Calculated properties

At the HSE06 + spin-orbit coupling level, a Ge0.90625Si0.09375/Cd0.25Mg0.75S0.75Se0.25 heterostructure, coherently strained to (110)-oriented GaAs (remark: this method failed a lab check: barrier for electrons) shows a CBO (Cd0.25Mg0.75S0.75Se0.25 − Ge0.90625Si0.09375) of 0.0770 eV.
According to r2SCAN+rVV10, a film of α-Al (110) on cubic V3Si (110), fit 3 has a work of separation of 4.17 J/m2, a shortest film–substrate distance of 2.49 angstrom and a contact potential difference Φ(Al) − Φ(V3Si) of 0.408 eV.
At the r2SCAN+rVV10 level, a film of hexagonal GaN (0001)A on hexagonal MoTe2 (0001), fit 2 shows a work of separation of 0.601 J/m2, a shortest film–substrate distance of 2.04 angstrom and an interface dipole (ID) of 0.594 eV.
According to HSE06 with r2SCAN's spin-orbit shift, monolayer W0.5Mo0.5Te2 stacked on monolayer MoTeSe has a calculated Eg(MoTeSe) of 1.59 eV and a calculated Eg(Mo0.5W0.5Te2) of 1.29 eV.
At the r2SCAN+rVV10 with HSE06 band edges level, cubic TaC (100) deposited on cubic GaAs (110) (remark: this method failed a lab check: a barrier's change between two metals on one substrate) shows a ΦBn of 0.928 eV and a ΦBp of 0.378 eV.
At the r2SCAN+rVV10 level, P63/mmc V2AlC(0001) on P63mc PbI2(0001) [4H polytype] (remark: this method failed a lab check: work of separation) shows a work of separation of 1.57 J/m2.
At the r2SCAN+rVV10 level, a film of hexagonal Hf (0001) on cubic TiW (100) [bcc (100)] shows a work of separation of 3.77 J/m2, a shortest film–substrate distance of 2.62 angstrom and a contact potential difference Φ(Hf) − Φ(TiW) of 0.866 eV.
According to r2SCAN+rVV10, a film of cubic RbCl (100) on trigonal ZrS2 (0001) has a work of separation of 0.228 J/m2, a shortest film–substrate distance of 3.53 angstrom and an interface dipole (ID) of -0.176 eV.